{"formula": "Be4SeS3", "sg": "P-43m", "xc": "HSEsol", "theoretical band gap [eV]": 3.41}
{"formula": "HgSiN2", "sg": "P-6m2", "xc": "DFT (LDA)", "density of states within about 0.2 eV of the Fermi energy [states/eV per atom]": 0.448, "average vF [10⁵ m/s]": 4.161}
{"formula": "ZrTa2TiSi4", "sg": "Pmmm", "case": "at 3 GPa", "xc": "PET-OMat-S (machine-learned potential)", "volume [Å³/atom]": 15.8}
{"formula": "In5PAs4", "sg": "I-4m2", "xc": "PET-OMat-S (machine-learned potential)", "formation energy from the elements [eV per atom]": -0.23}
{"formula": "Ge5SiN8", "sg": "I-4", "xc": "PET-OMAD-S (machine-learned potential)", "remark": "without LO-TO splitting", "top zone-centre optical mode [cm-1]": 861}
{"formula": "CrB-type ZrNi", "case": "-1.6% (001) biaxial strain", "xc": "EAM (force field)", "remark": "doubtful: it relaxed to a cell whose proportions differ from the given one's by over 8%", "strain-induced change in total energy [meV/atom]": 4.931, "⟨σ∥⟩ (tension positive) [GPa]": -3.263}
{"formula": "HfVTi2O8", "sg": "Pmm2", "xc": "DFT-r2SCAN", "net magnetic moment μ [μ_B/atom]": 0.08}
{"formula": "rubidium calcium bromide", "sg": "Pm-3m", "xc": "DFT-r2SCAN", "remark": "without LO-TO splitting", "top zone-centre optical mode [cm-1]": 216}
{"formula": "GaAlAs2", "sg": "R3m", "case": "-2.4% (0001) biaxial strain, out-of-plane dimension fixed", "xc": "GFN1-xTB (tight binding)", "strain-induced change in total energy [meV/atom]": 13.22, "⟨σ∥⟩ (tension positive) [GPa]": -4.102}
{"formula": "RbKS3", "sg": "Cmc21", "case": "+1.5% uniaxial strain along [001]", "xc": "PET-OMat-S (machine-learned potential)", "strain-induced change in total energy [meV/atom]": 0.271, "uniaxial tensile stress (negative in compression) [GPa]": 0.183}
{"formula": "V2GeO5", "sg": "Cmc2_1", "xc": "DFT-r2SCAN", "max. atomic spin moment ms [μ_B]": 1.820}
{"formula": "L12 AuCu3", "sg": "Pm-3m", "case": "+1.5% shear strain between [110] and [001]", "xc": "DFT-PBEsol", "⟨dNN⟩ [angstrom]": 2.624, "min. Cu–1NN distance [angstrom]": 2.624, "first-shell Cu bond distance (max.) [angstrom]": 2.652}